1. rhombohedral Sb2Se3 (R-3m), neutral Li interstitial, 35-atom cell: PBE+D3(BJ) largest shift of a host atom 0.233 Å
2. ordered AlP0.5As0.5 (P3m1), neutral interstitial hydrogen, 36-atom simulation cell: DFT (PBEsol) largest shift of a host atom 0.269 Å
3. bcc Ta, neutral native tantalum interstitial, 32-atom simulation cell: r2SCAN meta-GGA largest shift of a host atom 0.594 Å
4. MoIr3 (Pm-3m), neutral interstitial hydrogen, 32-atom simulation cell: DFT (PBEsol) largest shift of a host atom 0.076 Å
5. ordered In0.5Al1.5O3 (R3), neutral native indium interstitial, 40-atom simulation cell: DFT (PBE) largest shift of a host atom 0.480 Å
6. InAl4P3As2 (Cm), neutral H interstitial, 30-atom cell: DFT (PBE) largest shift of a host atom 1.059 Å
7. LiO (P-62m), neutral native lithium interstitial, 36-atom simulation cell: DFT (PBEsol) largest shift of a host atom 0.274 Å
8. ordered Hf0.5Ti0.5N (P-6m2), neutral native nitrogen interstitial, 36-atom simulation cell: DFT (PBEsol) largest shift of a host atom 0.646 Å
9. Zr3AlN (Cmcm), neutral aluminum antisite on the zirconium site (15-fold site), 30-atom simulation cell: DFT (PBE) largest shift of a host atom 0.078 Å
10. ordered Ge0.375Si0.625 (P3m1), neutral interstitial hydrogen, 32-atom simulation cell: DFT (PBE) largest shift of a host atom 0.448 Å
11. HfZrCN (R3m), neutral O interstitial, 28-atom cell: DFT (PBE) largest shift of a host atom 0.284 Å
12. BaMg4La (F-43m), neutral native lanthanum interstitial, 24-atom simulation cell: DFT (PBEsol) largest shift of a host atom 1.341 Å